Formula; Symmetry; Case; Method; Remark; Result; expt.
lutetium manganese selenide (LuMn6Se8); Fm-3m, no. 225; -; BLYP; not the ground state; magnetic moment 1.6 μB per atom; -
lithium yttrium scandium selenide (Li2YScSe4); P2/m, no. 10; -; HSE06; -; calculated smallest direct gap 2.149 eV; -
ICl3; P-1; at 0.5 GPa; HSE06+D3; -; "calculated smallest direct gap 2.893 eV; hole mass (harmonic mean over directions) 2.037 m_e"; -
tungsten molybdenum chromium carbide (W2Mo2CrC5); Amm2, no. 38; under biaxial strain of -4.5% in the (001) plane, other dimensions fixed; r2SCAN; -; calculated band gap 0.0 eV; -
ZrPt2Ge3; I4/mmm; -; PET-OMat-S (machine-learned potential); without LO-TO splitting; highest zone-center phonon 297 cm⁻¹; -
magnesium mercury cadmium telluride (Mg2HgCdTe4); P3m1, no. 156; -; WC; -; hole mass (harmonic mean over directions) 0.189 m_e; -
C4H10Br2CuN10; P-1, no. 2; -; r2SCAN; -; largest spin moment on one atom 0.577 μB; -
Zr2InN MAX phase; -; uniaxial [0001] strain of -1%; r2SCAN; -; "lattice constant a 3.303 Å; lattice constant c 14.74 Å; density 7.419 g/cm³; mean distance to the nearest neighbour 2.481 Å; shortest distance from Zr to its first shell of neighbours 2.273 Å; longest distance from Zr to its first shell of neighbours 2.273 Å"; "unstrained Zr2InN (MAX phase, P63/mmc): a = 3.27, c = 14.83 Å; unstrained Zr2InN (hexagonal, P63/mmc): density = 7.53 g/cm³ (X-ray density)"